{"formula": "perovskite-type SrZrO3 in which zinc replaces 1 of the zirconium atoms and lanthanum replaces 2 of the strontium atoms in 8 formula units", "case": "lowest-energy config. found, stress = 0, SG P1, pseudocubic a ≤ b ≤ c", "xc": "PBEsol on r2SCAN+rVV10 geometries", "remark": "not checked against measurements", "site-averaged aa component of the Zr Born effective charge tensor [e]": 5.71, "mean Born charge of zirconium in the b direction [e]": 5.72, "mean Born effective charge Z*cc of Zr [e]": 5.75, "site-averaged aa component of the Zn Born effective charge tensor [e]": 2.71, "mean Born charge of zinc in the b direction [e]": 2.69, "mean Born effective charge Z*cc of Zn [e]": 2.59}